Computed values

hexagonal gallium mononitride, lithium-fluorine pair (Li_Ga–F_i), charge -2, spin 1/2, about Cs symmetry, nucleus: N with 4 Ga at 1.93 to 1.97 Å, 2.76 Å from the atom with the most spin | HSE06 | nitrogen-14 hyperfine interaction tensor eigenvalue closest to zero: 9.56 MHz | ¹⁴N A-tensor eigenvalue of intermediate magnitude: 9.65 MHz | ¹⁴N HFC tensor principal value of greatest magnitude: 20.4 MHz | core-polarization correction to the ¹⁴N Fermi-contact hyperfine coupling: -3.39 MHz
wurtzite AlN in P63mc, Ir on Al's site, charge 0, spin 1, about C3v symmetry, nucleus: N with 3 Al at 1.85 to 1.88 Å and 1 Ir at 2.07 Å, 2.07 Å from the atom with the most spin, mean of 3 alike | HSE06 | nitrogen-14 hyperfine interaction tensor eigenvalue closest to zero: 1.90 MHz | ¹⁴N A-tensor eigenvalue of intermediate magnitude: 6.94 MHz | ¹⁴N HFC tensor principal value of greatest magnitude: 10.2 MHz | core-polarization correction to the ¹⁴N Fermi-contact hyperfine coupling: -3.77 MHz
h-BN in P63/mmc, Mg on B's site next to N on B's site, at the measured lattice, charge +2, spin 1/2, about C1 symmetry, nucleus: N with 3 B at 1.44 to 1.46 Å, 2.41 Å from the atom with the most spin | HSE06 | nitrogen-14 hyperfine interaction tensor eigenvalue closest to zero: 4.36 MHz | ¹⁴N A-tensor eigenvalue of intermediate magnitude: 4.66 MHz | ¹⁴N HFC tensor principal value of greatest magnitude: 13.0 MHz | core-polarization correction to the ¹⁴N Fermi-contact hyperfine coupling: -2.66 MHz